Substitutional Zn on the Y site in rhombohedral yttrium oxide fluoride [No. 166] was studied in r2SCAN with HSE06 band edges (remark: a further charge may be stable; this method missed its lab check), where its highest stable charge equals 1 e and its lowest stable charge equals -1 e. Within ωB97M-V//ωB97X-D3(BJ), gaseous SiH3(NHtBu) (name: (tert-butylamino)silane) is found to have a change in the cation's energy on relaxing from the neutral's geometry of -0.44 eV. Within transition-state theory on rev-vdW-DF2//r2SCAN+rVV10, the reaction [C4H9S]* + Ru(tmm)(CO)3 → [C4H9S]Ru(tmm)(CO)2* + CO (Ru(tmm)(CO)3 = tricarbonyl(trimethylenemethane)ruthenium) at a full inhibitor layer of butanethiol (bound by BuSH + OH* → C4H9S* + H2O; 2.7 per nm²), less one molecule per cell, on a-TiO2 with a surface OH coverage of 4.1 per nm² (at a gas pressure of 10 Pa, in a 1.46 nm² simulation cell) (remark: not checked against measurements; from a constrained structure, not a true saddle; one patch of a glass that a learned potential made; with estimated vibrations) is found to have a Arrhenius activation energy of the reaction from the adsorbed state (250 °C) of 0.89 eV, a log10 of the rate constant of the reaction from the adsorbed state in s⁻¹ (250 °C) of 4.6, a log10 of the reverse rate constant in s⁻¹ (250 °C) of 10.7 and a log10 of the reaction probability per collision (250 °C) of -9.0. the Al vacancy on Al/Cu-terminated C2/m CuAl(001) (ideal cut, lowest-energy termination, cell with β = 125°) was studied in r2SCAN + transition-state theory with r2SCAN vibrations (remark: this method missed its lab check on pure metals' adatoms; its lowest form is Cu vacancy plus Cu on Al's site; a lower path may exist; an unusually large prefactor, for which the harmonic approximation is untested), where its log10 of the defect's own diffusion coefficient in cm²/s at 300 °C (across [0-10]) equals -14.9, its log10 of the surface mass-transport diffusivity δD in cm³/s at 100 °C (across [0-10], stoichiometric crystal) equals -43.1, its log10 of the surface mass-transport diffusivity δD in cm³/s at 300 °C (across [0-10], stoichiometric crystal) equals -30.2 and its log10 of the surface mass-transport diffusivity δD in cm³/s at 400 °C (across [0-10], stoichiometric crystal) equals -26.6. F on C's site next to N on C's site in 4H-SiC [P63mc] (4H polytype, charge -1, spin 1/2, on the hexagonal site of C and the quasi-cubic site of C, about C1 symmetry, nucleus: F with 2 Si at 1.63 to 2.01 Å, part of the defect, 2.01 Å from the atom with the most spin) was studied in HSE (remark: in a test radical the isotropic part was over 25% off the all-electron value), where its principal ¹⁹F hyperfine value (smallest in size) equals -14.3 MHz, its principal ¹⁹F hyperfine value (middle in size) equals -15.7 MHz, its principal ¹⁹F hyperfine value (largest in size) equals 97.9 MHz and its core-polarization part of the isotropic ¹⁹F hyperfine coupling equals -24.9 MHz. One Kr atom in organosilicate glass (SiCOH) with two methyl groups to three Si (modelled as Si27C18O45H54) (at one cell's bottleneck, centred 1.68 Å from the nearest atom of the undisturbed glass, closest contact Kr to H 2.74 Å) was studied in r2SCAN+rVV10 (remark: not checked against measurements; the glass is a bond-switching model), where its barrier to permeation (highest point of the easiest path through the glass, relative to the free gas) equals 0.35 eV, its barrier to diffusion (highest point of the easiest path through the glass, relative to the lowest site) equals 0.62 eV and its zero-point correction to the barrier to permeation equals 0.01 eV. Within HSE06 on r2SCAN geometries, an O atom (bonded to 2 In and 1 Ga; 2.89 Å from the defect) at interstitial H (charge -1; as H on metal; nearest metals Zn at 1.6 Å, Zn at 1.7 Å, Ga at 2.7 Å, Zn at 3.1 Å and In at 3.1 Å) in InGaZnO4 in a low-density amorphous state at 5.24 g/cm³ (remark: such values missed their lab check; a learned potential made the glass; usually not the lowest form at this charge) is found to have a quadrupole coupling C_Q of ¹⁷O of 5.70 MHz. The reaction O-H* + (O)2SiCl2* → (O)3SiCl* + HCl (later ligand exchange; following O-H* + SiCl4 → O-SiCl3* + HCl and then O-H* + O-SiCl3* → (O)2SiCl2* + HCl; the grafted Si is bonded to two O of the surface) on amorphous SiO2 with 4.1 OH per nm² (1.45 nm² cell) was studied in r2SCAN+rVV10 (remark: one patch of a glass that a learned potential made), where its zero-point correction to the activation barrier equals -0.10 eV.